Relaxed structures from a DFT study of these cases:
- HfCl4 adsorbed on a full inhibitor layer of 1,2-ethanedithiol (bound by ethanedithiol → C2H5S2* + ½ H2; 3.4 per nm²) on bare W(110)
- the reaction HfCl4 → HfCl3* + Cl* at a full inhibitor layer of 1,2-ethanedithiol (bound by ethanedithiol → C2H5S2* + ½ H2; 3.4 per nm²) on bare W(110)
- HfCl4 adsorbed on a full inhibitor layer of 1,2-ethanedithiol (bound by ethanedithiol → C2H5S2* + ½ H2; 3.4 per nm²), less one molecule per cell, on bare W(110)
- the reaction HfCl4 → HfCl3* + Cl* at a full inhibitor layer of 1,2-ethanedithiol (bound by ethanedithiol → C2H5S2* + ½ H2; 3.4 per nm²), less one molecule per cell, on bare W(110)

They can include metastable forms and reference structures, such as a clean host or a free molecule. Learned potentials proposed many of the starting structures, and made any amorphous part.

A slab (C10Cl4H25HfS10W84), relaxed in r2SCAN+rVV10 with the first 42 atoms held:
134
Lattice="12.9382 0 0 -5.9863 11.47 0 0 0 27.5" pbc="T T F"
W 3.862 0.273 6
W 11.586 0.819 6
W 6.373 1.365 6
W 1.159 1.912 6
W 8.883 2.458 6
W 3.669 3.004 6
W -1.545 3.55 6
W 6.179 4.096 6
W 0.965 4.643 6
W 8.69 5.189 6
W 3.476 5.735 6
W -1.738 6.281 6
W 5.986 6.827 6
W 0.772 7.374 6
W 8.497 7.92 6
W 3.283 8.466 6
W -1.931 9.012 6
W 5.793 9.558 6
W 0.579 10.104 6
W -4.635 10.651 6
W 3.09 11.197 6
W 0 0 8.235
W 7.724 0.546 8.235
W 2.51 1.092 8.235
W 10.235 1.639 8.235
W 5.021 2.185 8.235
W -0.193 2.731 8.235
W 7.531 3.277 8.235
W 2.317 3.823 8.235
W 10.042 4.37 8.235
W 4.828 4.916 8.235
W -0.386 5.462 8.235
W 7.338 6.008 8.235
W 2.124 6.554 8.235
W -3.09 7.101 8.235
W 4.635 7.647 8.235
W -0.579 8.193 8.235
W 7.145 8.739 8.235
W 1.931 9.285 8.235
W -3.283 9.832 8.235
W 4.441 10.378 8.235
W -0.772 10.924 8.235
W 3.662 3.021 10.436
W 3.871 0.27 10.465
W 11.577 0.83 10.464
W 6.377 1.36 10.479
W 1.173 1.904 10.451
W 8.872 2.461 10.467
W -1.53 3.545 10.461
W 6.164 4.098 10.457
W 0.954 4.639 10.458
W 8.684 5.181 10.484
W 3.487 5.734 10.469
W -1.743 6.282 10.46
W 5.996 6.844 10.498
W 0.768 7.368 10.473
W 8.501 7.922 10.498
W 3.288 8.466 10.483
W -1.944 9.011 10.473
W 5.797 9.552 10.498
W 0.582 10.098 10.474
W -4.648 10.629 10.47
W 3.096 11.194 10.472
W 0.07 0.045 12.619
W 2.547 1.079 12.567
W 5.044 2.167 12.616
W 10.052 4.354 12.642
W 7.289 5.983 12.621
W 2.107 6.527 12.608
W -0.6 8.137 12.635
W 7.642 0.562 12.662
W 10.264 1.642 12.65
W -0.162 2.703 12.688
W 7.537 3.293 12.693
W 2.363 3.797 12.655
W 4.818 4.949 12.675
W -0.373 5.414 12.688
W -3.058 7.096 12.674
W 4.598 7.695 12.741
W 1.932 9.321 12.654
W -3.22 9.83 12.674
W 4.396 10.404 12.679
W -0.795 10.902 12.723
W 7.148 8.759 12.821
S 1.022 7.733 14.419
S 8.232 7.214 14.539
S 6.226 1.449 14.588
H 2.447 9.899 14.577
S 9.989 0.359 14.721
S 8.841 3.812 14.666
S -0.113 4.045 14.688
S 7.228 10.377 14.685
S 3.519 3.958 14.767
S -1.916 10.148 14.885
H 3.284 0.967 15.081
S 4.477 7.709 15.22
C 1.978 9.118 15.244
H 9.187 2.731 15.438
H -4.553 10.459 15.387
H 6.856 2.323 15.467
H -1.179 3.866 15.535
H 6.537 5.698 15.453
H 12.051 1.319 15.596
H 2.162 5.851 15.593
C 3.861 0.309 15.75
H 4.186 6.467 15.673
C 7.506 6.022 15.84
H 1.248 9.673 15.833
C 11.379 0.532 15.95
C 2.373 4.843 15.946
C 5.17 0.946 16.093
C 1.088 4.075 16.139
C 3.073 8.551 16.111
C 6.126 10.706 16.146
C 8.388 4.855 16.157
Cl -1.562 6.645 16.197
H 5.468 9.847 16.264
H 1.271 3.023 16.378
H 4.999 1.914 16.57
H 9.333 5.149 16.612
H 3.274 0.144 16.658
H 5.801 0.323 16.723
H 7.362 6.643 16.728
H 3.528 9.362 16.682
H 7.866 4.158 16.82
H 2.681 7.817 16.818
H 10.902 0.846 16.883
H 0.489 4.535 16.93
H 2.889 4.89 16.912
H 6.807 10.746 16.996
Hf -1.869 8.56 17.439
Cl -4.007 9.498 17.703
Cl 0.052 9.716 18.116
Cl -2.047 7.397 19.465

A slab (C10Cl4H25HfS10W84), relaxed in r2SCAN+rVV10 with the first 42 atoms held:
134
Lattice="12.9382 0 0 -5.9863 11.47 0 0 0 27.5" pbc="T T F"
W 3.862 0.273 6
W 11.586 0.819 6
W 6.373 1.365 6
W 1.159 1.912 6
W 8.883 2.458 6
W 3.669 3.004 6
W -1.545 3.55 6
W 6.179 4.096 6
W 0.965 4.643 6
W 8.69 5.189 6
W 3.476 5.735 6
W -1.738 6.281 6
W 5.986 6.827 6
W 0.772 7.374 6
W 8.497 7.92 6
W 3.283 8.466 6
W -1.931 9.012 6
W 5.793 9.558 6
W 0.579 10.104 6
W -4.635 10.651 6
W 3.09 11.197 6
W 0 0 8.235
W 7.724 0.546 8.235
W 2.51 1.092 8.235
W 10.235 1.639 8.235
W 5.021 2.185 8.235
W -0.193 2.731 8.235
W 7.531 3.277 8.235
W 2.317 3.823 8.235
W 10.042 4.37 8.235
W 4.828 4.916 8.235
W -0.386 5.462 8.235
W 7.338 6.008 8.235
W 2.124 6.554 8.235
W -3.09 7.101 8.235
W 4.635 7.647 8.235
W -0.579 8.193 8.235
W 7.145 8.739 8.235
W 1.931 9.285 8.235
W -3.283 9.832 8.235
W 4.441 10.378 8.235
W -0.772 10.924 8.235
W 3.663 3.021 10.436
W 3.871 0.27 10.464
W 11.577 0.83 10.464
W 6.377 1.359 10.478
W 1.173 1.904 10.451
W 8.873 2.462 10.468
W -1.53 3.545 10.46
W 6.164 4.097 10.457
W 0.954 4.639 10.459
W 8.684 5.182 10.484
W 3.487 5.734 10.469
W -1.743 6.282 10.46
W 5.996 6.844 10.498
W 0.768 7.369 10.473
W 8.5 7.921 10.498
W 3.288 8.467 10.483
W -1.944 9.011 10.472
W 5.797 9.552 10.498
W 0.583 10.098 10.473
W -4.649 10.629 10.47
W 3.096 11.194 10.473
W 0.07 0.046 12.62
W 2.547 1.079 12.567
W 10.264 1.643 12.65
W 5.045 2.166 12.614
W 10.052 4.354 12.641
W 7.289 5.983 12.621
W 2.107 6.527 12.608
W -0.6 8.138 12.635
W 7.642 0.562 12.663
W -0.162 2.705 12.689
W 7.537 3.293 12.693
W 2.363 3.796 12.656
W 4.818 4.949 12.675
W -0.373 5.415 12.687
W -3.058 7.097 12.672
W 4.597 7.696 12.742
W 1.932 9.322 12.654
W -3.22 9.829 12.675
W 4.395 10.405 12.68
W -0.794 10.902 12.722
W 7.148 8.76 12.82
S 1.023 7.734 14.418
S 8.232 7.212 14.539
S 6.225 1.455 14.589
H 2.439 9.903 14.582
S 9.988 0.359 14.721
S 8.843 3.812 14.666
S -0.116 4.047 14.688
S 7.228 10.377 14.686
S 3.517 3.961 14.77
S -1.916 10.155 14.881
H 3.287 0.976 15.071
S 4.477 7.708 15.22
C 1.977 9.117 15.248
H 9.193 2.732 15.437
H -4.553 10.46 15.388
H 6.847 2.338 15.465
H -1.182 3.871 15.535
H 6.54 5.7 15.465
H 12.05 1.32 15.596
H 2.156 5.855 15.588
C 3.858 0.317 15.744
H 4.187 6.466 15.673
C 7.511 6.023 15.845
H 1.245 9.667 15.84
C 11.378 0.532 15.95
C 2.37 4.848 15.944
C 5.167 0.951 16.093
C 1.086 4.077 16.139
C 3.073 8.55 16.112
C 6.126 10.706 16.146
C 8.394 4.855 16.159
Cl -1.564 6.653 16.193
H 5.469 9.847 16.265
H 1.272 3.026 16.376
H 3.266 0.154 16.65
H 4.996 1.919 16.572
H 9.34 5.149 16.612
H 5.796 0.326 16.724
H 7.374 6.645 16.734
H 3.529 9.361 16.683
H 7.874 4.157 16.822
H 2.683 7.816 16.819
H 10.901 0.847 16.882
H 0.487 4.535 16.931
H 2.884 4.9 16.911
H 6.807 10.748 16.996
Hf -1.87 8.563 17.443
Cl -4.001 9.515 17.711
Cl 0.048 9.72 18.122
Cl -2.052 7.391 19.462

A slab (C10H25S10W84), relaxed in r2SCAN+rVV10 with the first 42 atoms held:
129
Lattice="12.9382 0 0 -5.9863 11.47 0 0 0 25" pbc="T T F"
W 3.862 0.273 6
W 11.586 0.819 6
W 6.373 1.365 6
W 1.159 1.912 6
W 8.883 2.458 6
W 3.669 3.004 6
W -1.545 3.55 6
W 6.179 4.096 6
W 0.965 4.643 6
W 8.69 5.189 6
W 3.476 5.735 6
W -1.738 6.281 6
W 5.986 6.827 6
W 0.772 7.374 6
W 8.497 7.92 6
W 3.283 8.466 6
W -1.931 9.012 6
W 5.793 9.558 6
W 0.579 10.104 6
W -4.635 10.651 6
W 3.09 11.197 6
W 0 0 8.235
W 7.724 0.546 8.235
W 2.51 1.092 8.235
W 10.235 1.639 8.235
W 5.021 2.185 8.235
W -0.193 2.731 8.235
W 7.531 3.277 8.235
W 2.317 3.823 8.235
W 10.042 4.37 8.235
W 4.828 4.916 8.235
W -0.386 5.462 8.235
W 7.338 6.008 8.235
W 2.124 6.554 8.235
W -3.09 7.101 8.235
W 4.635 7.647 8.235
W -0.579 8.193 8.235
W 7.145 8.739 8.235
W 1.931 9.285 8.235
W -3.283 9.832 8.235
W 4.441 10.378 8.235
W -0.772 10.924 8.235
W 3.664 3.022 10.44
W 3.869 0.275 10.454
W 11.574 0.83 10.468
W 6.38 1.365 10.476
W 1.171 1.906 10.454
W 8.873 2.459 10.472
W -1.528 3.543 10.462
W 6.165 4.097 10.462
W 0.955 4.639 10.461
W 8.685 5.181 10.484
W 3.486 5.733 10.472
W -1.741 6.28 10.459
W 5.996 6.842 10.5
W 0.766 7.368 10.477
W 8.497 7.92 10.49
W 3.287 8.466 10.488
W -1.944 9.01 10.466
W 5.793 9.55 10.499
W 0.59 10.097 10.469
W -4.655 10.631 10.461
W 3.098 11.192 10.475
W 0.069 0.045 12.617
W 2.544 1.087 12.563
W 5.048 2.162 12.627
W 10.057 4.354 12.64
W 7.293 5.982 12.624
W 2.103 6.531 12.615
W -0.604 8.14 12.642
W -3.234 9.836 12.645
W 7.639 0.554 12.672
W 10.267 1.63 12.659
W -0.164 2.711 12.697
W 7.541 3.293 12.697
W 2.363 3.798 12.664
W 4.82 4.944 12.68
W -0.378 5.42 12.689
W -3.059 7.093 12.672
W 4.593 7.692 12.746
W 1.924 9.319 12.658
W 4.394 10.396 12.692
W -0.793 10.917 12.683
W 7.154 8.758 12.818
S 0.994 7.697 14.444
S 8.258 7.229 14.534
S 6.239 1.405 14.598
S 10.023 0.33 14.747
S 8.887 3.791 14.661
S -0.129 4.069 14.7
H 2.31 9.905 14.701
S -1.891 10.09 14.723
S 7.275 10.359 14.67
S 3.518 3.943 14.779
H 3.331 0.918 15.179
S 4.476 7.688 15.22
C 1.932 9.065 15.338
H 9.261 2.725 15.442
H -4.495 10.415 15.367
H 6.83 2.288 15.5
H 6.665 5.605 15.491
H 12.103 1.276 15.61
H -1.191 3.882 15.555
H 2.173 5.847 15.597
C 3.914 0.17 15.737
H 4.209 6.436 15.665
C 7.616 6.009 15.849
C 11.433 0.488 15.967
C 2.376 4.838 15.954
H 1.181 9.528 15.983
C 5.256 0.724 16.105
C 1.082 4.083 16.148
C 8.614 4.93 16.128
C 3.075 8.506 16.148
C 6.182 10.658 16.149
H 5.523 9.797 16.251
H 1.258 3.028 16.381
H 9.601 5.333 16.371
H -2.62 11.36 16.644
H -0.09 11.456 16.595
H 5.159 1.613 16.732
H 7.446 6.62 16.739
H 3.542 9.322 16.704
H 10.963 0.802 16.904
H 8.272 4.274 16.934
H 0.493 4.542 16.947
H 2.893 4.885 16.92
H 2.727 7.758 16.864
H 6.87 10.684 16.999

A slab (C10H25S10W84), relaxed in r2SCAN+rVV10 with the first 42 atoms held:
129
Lattice="12.9382 0 0 -5.9863 11.47 0 0 0 25" pbc="T T F"
W 3.862 0.273 6
W 11.586 0.819 6
W 6.373 1.365 6
W 1.159 1.912 6
W 8.883 2.458 6
W 3.669 3.004 6
W -1.545 3.55 6
W 6.179 4.096 6
W 0.965 4.643 6
W 8.69 5.189 6
W 3.476 5.735 6
W -1.738 6.281 6
W 5.986 6.827 6
W 0.772 7.374 6
W 8.497 7.92 6
W 3.283 8.466 6
W -1.931 9.012 6
W 5.793 9.558 6
W 0.579 10.104 6
W -4.635 10.651 6
W 3.09 11.197 6
W 0 0 8.235
W 7.724 0.546 8.235
W 2.51 1.092 8.235
W 10.235 1.639 8.235
W 5.021 2.185 8.235
W -0.193 2.731 8.235
W 7.531 3.277 8.235
W 2.317 3.823 8.235
W 10.042 4.37 8.235
W 4.828 4.916 8.235
W -0.386 5.462 8.235
W 7.338 6.008 8.235
W 2.124 6.554 8.235
W -3.09 7.101 8.235
W 4.635 7.647 8.235
W -0.579 8.193 8.235
W 7.145 8.739 8.235
W 1.931 9.285 8.235
W -3.283 9.832 8.235
W 4.441 10.378 8.235
W -0.772 10.924 8.235
W 3.669 3.023 10.44
W -4.651 10.642 10.447
W 3.87 0.275 10.453
W 11.577 0.832 10.47
W 6.38 1.365 10.474
W 1.17 1.906 10.454
W 8.875 2.459 10.469
W -1.533 3.546 10.469
W 6.171 4.11 10.473
W 0.955 4.638 10.461
W 8.685 5.185 10.502
W 3.489 5.734 10.472
W -1.74 6.278 10.458
W 5.99 6.828 10.493
W 0.764 7.367 10.478
W 8.494 7.914 10.486
W 3.28 8.462 10.481
W -1.944 9.007 10.463
W 5.791 9.543 10.497
W 0.587 10.095 10.467
W 3.098 11.187 10.471
W 0.073 0.044 12.631
W 2.541 1.086 12.562
W 5.048 2.159 12.627
W 2.111 6.529 12.612
W -0.605 8.133 12.643
W -3.246 9.837 12.629
W 7.642 0.544 12.665
W 10.271 1.627 12.655
W -0.159 2.704 12.701
W 7.544 3.28 12.685
W 2.365 3.798 12.659
W 10.06 4.352 12.659
W 4.836 4.941 12.697
W -0.383 5.422 12.69
W 7.303 6.006 12.72
W -3.089 7.109 12.688
W 4.593 7.681 12.741
W 7.114 8.768 12.69
W 1.92 9.309 12.657
W 4.386 10.39 12.679
W -0.795 10.911 12.679
S 1.001 7.686 14.446
S 6.22 1.371 14.596
S 7.254 10.25 14.647
S 10.041 0.307 14.736
S 8.854 3.645 14.658
S -0.115 4.068 14.704
S 8.488 7.051 14.694
H 2.333 9.874 14.721
S -1.903 10.065 14.705
S 3.529 3.927 14.768
H 3.303 0.88 15.19
S 4.526 7.696 15.216
H -4.511 10.295 15.336
H 9.177 2.511 15.362
C 1.954 9.035 15.356
H 6.83 2.229 15.503
H 12.145 1.224 15.565
H -1.172 3.878 15.565
H 2.211 5.843 15.587
H 4.321 6.428 15.645
C 3.897 0.134 15.737
C 11.463 0.456 15.942
C 2.402 4.833 15.947
H -2.804 5.863 16.015
H 1.211 9.495 16.012
C 5.238 0.692 16.101
C 1.103 4.089 16.149
C 8.353 4.645 16.147
H 7.266 4.752 16.097
C 9.05 5.968 16.116
C 6.186 10.614 16.14
C 3.096 8.456 16.154
H 5.513 9.772 16.284
H 1.271 3.035 16.391
H -2.628 11.309 16.644
H -0.106 11.426 16.591
H 5.141 1.582 16.728
H 3.546 9.255 16.748
H 2.748 7.679 16.838
H 11.006 0.793 16.877
H 0.517 4.558 16.944
H 2.923 4.877 16.911
H 8.632 4.037 17.013
H 8.824 6.551 17.012
H 6.895 10.649 16.972

A slab (C10Cl4H25HfS10W84), relaxed in r2SCAN+rVV10 with the first 42 atoms held:
134
Lattice="12.9382 0 0 -5.9863 11.47 0 0 0 27.5" pbc="T T F"
W 3.862 0.273 6
W 11.586 0.819 6
W 6.373 1.365 6
W 1.159 1.912 6
W 8.883 2.458 6
W 3.669 3.004 6
W -1.545 3.55 6
W 6.179 4.096 6
W 0.965 4.643 6
W 8.69 5.189 6
W 3.476 5.735 6
W -1.738 6.281 6
W 5.986 6.827 6
W 0.772 7.374 6
W 8.497 7.92 6
W 3.283 8.466 6
W -1.931 9.012 6
W 5.793 9.558 6
W 0.579 10.104 6
W -4.635 10.651 6
W 3.09 11.197 6
W 0 0 8.235
W 7.724 0.546 8.235
W 2.51 1.092 8.235
W 10.235 1.639 8.235
W 5.021 2.185 8.235
W -0.193 2.731 8.235
W 7.531 3.277 8.235
W 2.317 3.823 8.235
W 10.042 4.37 8.235
W 4.828 4.916 8.235
W -0.386 5.462 8.235
W 7.338 6.008 8.235
W 2.124 6.554 8.235
W -3.09 7.101 8.235
W 4.635 7.647 8.235
W -0.579 8.193 8.235
W 7.145 8.739 8.235
W 1.931 9.285 8.235
W -3.283 9.832 8.235
W 4.441 10.378 8.235
W -0.772 10.924 8.235
W 1.17 1.903 10.441
W 3.677 3.014 10.444
W 3.874 0.278 10.46
W 11.578 0.824 10.455
W 6.383 1.357 10.473
W 8.876 2.465 10.452
W -1.535 3.549 10.458
W 6.165 4.107 10.469
W 0.965 4.647 10.477
W 8.691 5.187 10.492
W 3.482 5.759 10.49
W -1.735 6.279 10.465
W 5.994 6.83 10.477
W 0.766 7.388 10.473
W 8.504 7.915 10.488
W 3.281 8.465 10.47
W -1.932 9.01 10.483
W 5.791 9.543 10.491
W 0.582 10.088 10.467
W -4.639 10.64 10.458
W 3.081 11.178 10.493
W 0.073 0.043 12.629
W 7.695 0.525 12.616
W 2.533 1.134 12.578
W 10.271 1.644 12.621
W 2.32 3.775 12.619
W 4.86 4.951 12.638
W -3.246 9.826 12.646
W 5.039 2.186 12.681
W -0.187 2.7 12.675
W 7.536 3.253 12.661
W 10.043 4.357 12.66
W -0.374 5.448 12.653
W 7.313 6.012 12.704
W 2.153 6.553 12.659
W -3.129 7.111 12.688
W 4.629 7.71 12.748
W -0.597 8.177 12.662
W 7.109 8.77 12.682
W 4.387 10.387 12.674
W -0.801 10.963 12.667
W 1.878 9.255 12.761
S 2.926 5.128 14.512
S 10.097 0.372 14.679
S 8.798 3.614 14.661
S -0.313 4.015 14.669
S 8.437 7.037 14.706
S 7.236 10.253 14.66
H 2.453 1.006 14.841
S -2.022 10.574 14.765
S 5.437 2.218 15.11
Cl -0.977 7.472 15.123
S 1.453 9.804 15.102
S 4.816 7.812 15.208
H -4.534 10.165 15.346
H 9.142 2.5 15.381
H 12.192 1.319 15.483
H 5.285 3.511 15.502
H -1.401 3.882 15.486
C 3.161 0.576 15.579
H 5.079 6.538 15.602
H 2.523 7.336 15.745
C 11.506 0.57 15.89
H 1.36 2.798 15.856
C 0.925 3.779 16.048
H 7.166 4.716 16.035
C 8.25 4.614 16.123
C 1.947 4.871 16.118
H -2.914 5.85 16.099
C 8.937 5.943 16.133
C 4.018 1.657 16.175
C 3.278 7.965 16.208
H 3.548 10.133 16.199
C 6.234 10.745 16.163
H 3.393 2.535 16.34
H 1.471 5.827 16.335
C 2.769 9.386 16.33
H 2.542 0.147 16.374
H 5.572 9.922 16.423
Hf -0.632 9.327 16.726
H 11.042 0.949 16.806
H 2.69 4.665 16.893
H 6.986 10.854 16.949
H 0.331 3.751 16.967
H 8.492 4.008 17.001
H 8.664 6.519 17.021
H 4.46 1.343 17.118
H 3.535 7.565 17.192
H 2.332 9.539 17.317
Cl -2.816 9.225 17.704
Cl 0.174 11.193 17.958
Cl 0.35 7.675 18.134

A slab (C10H25S10W84), relaxed in r2SCAN+rVV10 with the first 42 atoms held:
129
Lattice="12.9382 0 0 -5.9863 11.47 0 0 0 25" pbc="T T F"
W 3.862 0.273 6
W 11.586 0.819 6
W 6.373 1.365 6
W 1.159 1.912 6
W 8.883 2.458 6
W 3.669 3.004 6
W -1.545 3.55 6
W 6.179 4.096 6
W 0.965 4.643 6
W 8.69 5.189 6
W 3.476 5.735 6
W -1.738 6.281 6
W 5.986 6.827 6
W 0.772 7.374 6
W 8.497 7.92 6
W 3.283 8.466 6
W -1.931 9.012 6
W 5.793 9.558 6
W 0.579 10.104 6
W -4.635 10.651 6
W 3.09 11.197 6
W 0 0 8.235
W 7.724 0.546 8.235
W 2.51 1.092 8.235
W 10.235 1.639 8.235
W 5.021 2.185 8.235
W -0.193 2.731 8.235
W 7.531 3.277 8.235
W 2.317 3.823 8.235
W 10.042 4.37 8.235
W 4.828 4.916 8.235
W -0.386 5.462 8.235
W 7.338 6.008 8.235
W 2.124 6.554 8.235
W -3.09 7.101 8.235
W 4.635 7.647 8.235
W -0.579 8.193 8.235
W 7.145 8.739 8.235
W 1.931 9.285 8.235
W -3.283 9.832 8.235
W 4.441 10.378 8.235
W -0.772 10.924 8.235
W 11.574 0.831 10.449
W 1.154 1.917 10.417
W 8.885 2.476 10.445
W 0.591 10.082 10.443
W 3.867 0.267 10.455
W 6.387 1.371 10.494
W 3.681 3.005 10.483
W -1.541 3.554 10.454
W 6.164 4.098 10.518
W 0.971 4.657 10.482
W 8.679 5.181 10.508
W 3.478 5.753 10.474
W -1.736 6.285 10.458
W 5.985 6.831 10.492
W 0.763 7.376 10.481
W 8.499 7.916 10.478
W 3.278 8.452 10.501
W -1.951 9.014 10.467
W 5.799 9.548 10.486
W -4.634 10.656 10.467
W 3.094 11.191 10.463
W 0.054 0.06 12.626
W 7.696 0.532 12.582
W 2.48 1.139 12.626
W 10.26 1.631 12.63
W 2.296 3.777 12.633
W 10.05 4.367 12.636
W -3.235 9.848 12.632
W -0.713 10.899 12.63
W 4.986 2.1 12.707
W -0.21 2.709 12.656
W 4.867 4.921 12.704
W -0.411 5.456 12.685
W 7.387 6.079 12.719
W 2.13 6.514 12.749
W -3.086 7.152 12.7
W -0.599 8.16 12.655
W 7.136 8.8 12.676
W 1.931 9.297 12.655
W 4.401 10.392 12.659
W 7.541 3.23 12.788
W 4.626 7.727 12.766
H 5.658 6.28 13.719
S 3.762 0.114 14.381
S 5.757 3.458 14.461
S 0.945 7.812 14.501
S 2.842 5.06 14.601
H 2.311 9.994 14.638
S 7.283 10.277 14.639
S 10.058 0.294 14.702
S 8.988 3.62 14.67
S -0.381 3.983 14.674
S 8.531 7.065 14.749
S 4.492 7.864 15.282
C 1.921 9.196 15.32
H -4.469 10.379 15.307
H 9.343 2.506 15.381
H 12.137 1.261 15.5
H -1.471 3.82 15.487
H 4.085 6.577 15.556
H 6.911 0.868 15.69
H 1.354 2.795 15.828
C 11.474 0.491 15.904
H -2.656 5.874 15.927
H 1.196 9.722 15.947
C 0.844 3.734 16.056
C 8.52 4.629 16.15
H 7.432 4.719 16.148
C 9.205 5.962 16.094
C 3.065 8.668 16.149
C 6.237 10.677 16.141
C 1.809 4.874 16.156
H 1.307 5.83 16.322
H 5.597 9.821 16.342
C 6.785 1.082 16.748
H 3.501 9.504 16.701
H 11.019 0.847 16.834
H 2.54 4.696 16.949
H 2.722 7.929 16.876
H 5.817 1.471 17.04
H 0.239 3.628 16.962
H 8.83 4.024 17.007
H 9.03 6.518 17.019
H 6.963 10.778 16.952
H 8.718 0.482 17.311
C 7.757 0.876 17.627
H 7.632 1.09 18.683

A slab (C10Cl4H25HfS10W84), relaxed in r2SCAN+rVV10 with the first 42 atoms held:
134
Lattice="12.9382 0 0 -5.9863 11.47 0 0 0 27.5" pbc="T T F"
W 3.862 0.273 6
W 11.586 0.819 6
W 6.373 1.365 6
W 1.159 1.912 6
W 8.883 2.458 6
W 3.669 3.004 6
W -1.545 3.55 6
W 6.179 4.096 6
W 0.965 4.643 6
W 8.69 5.189 6
W 3.476 5.735 6
W -1.738 6.281 6
W 5.986 6.827 6
W 0.772 7.374 6
W 8.497 7.92 6
W 3.283 8.466 6
W -1.931 9.012 6
W 5.793 9.558 6
W 0.579 10.104 6
W -4.635 10.651 6
W 3.09 11.197 6
W 0 0 8.235
W 7.724 0.546 8.235
W 2.51 1.092 8.235
W 10.235 1.639 8.235
W 5.021 2.185 8.235
W -0.193 2.731 8.235
W 7.531 3.277 8.235
W 2.317 3.823 8.235
W 10.042 4.37 8.235
W 4.828 4.916 8.235
W -0.386 5.462 8.235
W 7.338 6.008 8.235
W 2.124 6.554 8.235
W -3.09 7.101 8.235
W 4.635 7.647 8.235
W -0.579 8.193 8.235
W 7.145 8.739 8.235
W 1.931 9.285 8.235
W -3.283 9.832 8.235
W 4.441 10.378 8.235
W -0.772 10.924 8.235
W 11.577 0.82 10.447
W 1.15 1.906 10.419
W 8.889 2.459 10.448
W -1.529 3.564 10.45
W 0.593 10.099 10.422
W 3.852 0.276 10.459
W 6.389 1.37 10.488
W 3.666 3.005 10.467
W 6.156 4.089 10.487
W 0.975 4.66 10.493
W 8.689 5.181 10.475
W 3.457 5.762 10.484
W -1.727 6.277 10.458
W 5.987 6.847 10.489
W 0.769 7.368 10.491
W 8.494 7.925 10.506
W 3.279 8.457 10.483
W -1.948 9.008 10.49
W 5.799 9.557 10.464
W -4.632 10.64 10.5
W 3.083 11.191 10.475
W 0.054 0.054 12.646
W 2.522 1.114 12.649
W 10.237 1.635 12.622
W -0.232 2.685 12.619
W 2.288 3.786 12.619
W 10.024 4.317 12.605
W 7.343 5.999 12.614
W -0.584 8.255 12.595
W 4.415 10.368 12.618
W -0.731 10.921 12.629
W 7.718 0.513 12.656
W 5.022 2.167 12.682
W 4.826 4.9 12.671
W -3.087 7.059 12.707
W 4.655 7.699 12.726
W 1.93 9.301 12.687
W -3.233 9.834 12.728
W 7.568 3.234 12.771
W -0.426 5.455 12.78
W 2.104 6.58 12.799
W 7.157 8.794 12.796
H 5.662 6.239 13.598
S 4.125 0.714 14.412
S 5.833 3.562 14.436
S 8.166 7.22 14.443
S 9.724 0.153 14.557
S 2.809 5.051 14.601
Cl -1.359 6.987 14.569
S -0.383 3.871 14.658
S 9.01 3.828 14.782
S 7.008 10.494 14.771
S 1.584 8.297 14.884
H 9.381 2.604 15.238
S 5.047 7.95 15.211
Hf -0.398 9.857 15.327
H -1.507 3.852 15.433
Cl -2.911 9.551 15.423
H 11.502 1.513 15.543
H -4.779 10.585 15.481
H 5.855 6.93 15.579
H 1.361 2.763 15.848
C 10.962 0.634 15.896
C 0.821 3.692 16.041
C 1.75 4.86 16.134
C 5.911 10.976 16.212
H 1.224 5.807 16.28
H 3.038 9.652 16.271
Cl 6.764 0.147 16.408
C 2.683 8.623 16.352
H 3.464 6.606 16.467
C 3.8 7.637 16.503
H 5.392 10.077 16.538
H 7.157 5.104 16.727
H 10.354 0.887 16.768
H 0.215 3.59 16.946
H 2.462 4.696 16.947
H 2.761 0.675 17.035
H 4.56 2.344 16.982
H 6.638 11.27 16.974
H 1.985 8.558 17.189
H 4.333 7.799 17.444
Cl -0.573 8.64 17.442
C 6.761 5.578 17.62
H 8.066 7.232 17.568
C 2.873 1.406 17.829
C 3.847 2.307 17.798
H 5.955 5.059 18.128
C 7.255 6.722 18.078
H 3.978 3.022 18.604
H 2.171 1.353 18.655
H 6.872 7.186 18.981
